Compound & Space group & System & Functional & Remark & Result \\
\hline
V$_{15}$Rh & Pm-3m & - & DFT-PBEsol & - & density of states within about 0.4 eV of the Fermi level 1.399 states/eV per atom \\
YRhPtSi$_{2}$ & P4/nmm & neutral Pt-on-Y antisite defect ($\mathrm{Pt_{Y}}$), pure-element reservoirs, 40-atom supercell & SG4 & doubtful: it includes the strain energy of another functional's geometry & formation energy 3.98 eV \\